Calculated properties

Within r²SCAN, Ag2MgF8 (P21/c) is found to have a shear modulus G of 18 GPa and a Young modulus of 46 GPa.

Within r²SCAN+rVV10, LiZr2RhIrCuSn2 (P-4m2) is found to have a shear modulus G of 55 GPa and a Young modulus of 149 GPa.